With ωB97X-D3(BJ), we obtain for the gas-phase oxidative addition CoCp(CO) + HBr → CoHCpBr(CO) a Hirshfeld atomic charge on cobalt in reactant 1 of 0.15 e, a Br–H interatomic distance for the bond undergoing reaction in the second reactant of 1.42 Å, a MBO of the reacting Br–H bond in reactant 2 of 0.99 and a Hirshfeld charge of the bromine atom in the second reactant of -0.10 e.